Computed values

bare TiN(100), I atom (bonded to Ti of the surface) of the adsorbed product of the step SiH2I2 → SiH2I* + I*, coverage 0.86 per nm² | r²SCAN ΔSCF on r²SCAN+rVV10 geometries (remark: its lab check passed, but had no case like this; the program warned about the relaxation's electronic state; the product may have lower forms) | BE(I 3d5/2) relative to the Fermi edge with single-line experimental calibration: 619.01 eV
clean (-111) face of HfO2 in the monoclinic phase, I atom (in I3Ti; bonded to Ti) of reacted TiI4 (split into I3Ti (on Hf and O) and I (on Hf)), surface coverage 0.76 nm⁻² | HSE06 ΔSCF on r²SCAN+rVV10 geometries (remark: its lab check passed, but had no case like this; other products may be lower) | binding energy Eb of the iodine 3d5/2 level with respect to the vacuum level of the surface without adsorbates (calibrated to one measured line): 624.20 eV
bare (010) surface of NiSi (space group Pnma, b < a and b < c), I atom (bonded to Si, and to Si of the surface) of intact adsorbed SiI4, surface coverage 0.89 nm⁻² | RPBE ΔSCF on r²SCAN+rVV10 geometries (remark: its lab check passed, but had no case like this; the thin slab distorts; the surface is metastable, as it has a lower form; partly dissociated, with a bond stretched by over 18%; at best metastable, as a reacted form is lower) | BE(I 3d5/2) relative to the Fermi edge with single-line experimental calibration: 619.84 eV
bare (101) surface of anatase TiO2, I atom (in H2ISi; bonded to Si, and to Ti of the surface) of reacted SiH2I2 (split into H2ISi (on O and Ti) and I (on Ti)), surface coverage 0.86 nm⁻² | PBEsol ΔSCF on r²SCAN+rVV10 geometries (remark: its lab check passed, but had no case like this; other products may be lower) | binding energy Eb of the iodine 3d5/2 level with respect to the vacuum level of the surface without adsorbates (calibrated to one measured line): 625.61 eV
adsorbate-free (111) surface of CoSi2 with Si/Co/Si as its top three atomic layers, I atom (in HfI3; bonded to Hf, and to Si of the surface; one of 2 alike) of reacted HfI4 (split into HfI3 (on Co and Si) and I (on Co and Si)), surface coverage 0.91 nm⁻² | r²SCAN ΔSCF on r²SCAN+rVV10 geometries (remark: its lab check passed, but had no case like this; other products may be lower) | BE(I 3d5/2) relative to the Fermi edge with single-line experimental calibration: 619.22 eV
bare Si(100), with buckled dimers (p(2×2)), I atom (bonded to Ti) of intact adsorbed TiI4, coverage 0.85 per nm² | PBEsol ΔSCF on r²SCAN+rVV10 geometries (remark: its lab check passed, but had no case like this; at best metastable, as a reacted form is lower; a charge-transfer final state, so the main line may lie higher) | binding energy Eb of the iodine 3d5/2 level with respect to the vacuum level of the surface without adsorbates (calibrated to one measured line): 624.24 eV
bare (100)-oriented germanium surface with asymmetric dimers in a primitive (2×2) pattern, I atom (bonded to Ge of the surface; one of 2 alike) of reacted SiI4 (split into I2Si (on Ge) and 2 × I (on Ge)), surface coverage 0.78 nm⁻² | HSE06 ΔSCF on r²SCAN+rVV10 geometries (remark: its lab check passed, but had no case like this; other products may be lower) | binding energy Eb of the iodine 3d5/2 level with respect to the vacuum level of the surface without adsorbates (calibrated to one measured line): 623.83 eV